Calculated properties

Compound, Space group, System, Method, Mean atomic volume [A^3/atom]
Mo0.943W0.057Se2, R3m, random mixed crystal, r2SCAN+rVV10, 21
Br6InY, C2, -, r2SCAN+rVV10, 33
Sr0.25Ca0.75WO4, I41/a, random mixed crystal, r2SCAN, 13
Ag0.875Cu0.125InSe2, I-42d, random mixed crystal, r2SCAN+rVV10, 27